PBEsol run on Sr2Pt4Zn3Ga intermetallic in No. 21 finished: a-axis length = 5.994 Å, b-axis lattice constant = 6.008 Å, lattice parameter c = 10.58 Å
r²SCAN run on ferroelectric NbLiO3, P-on-O substitution (PO), 1 in 24 finished: net spin magnetic moment per cell = 1 μ_B, highest spin moment of any atom = 0.444 μ_B